Simulation summary

At the HSE06 level, Hf-site Lu neighboring Hf-site Nb in monoclinic hafnium oxide (charge -1, spin 1/2, about C1 symmetry, nucleus: Nb with 7 O at 2.00 to 2.27 Å, part of the defect and with the most spin) shows a Voronoi atomic spin population ρ of 0.768 electrons, a s-projected spin magnetization within the atom's PAW sphere of 0.005 electrons, an atomic p spin population ρp (PAW sphere) of 0.007 electrons and a d-orbital spin population in the atom's PAW sphere of 0.751 electrons.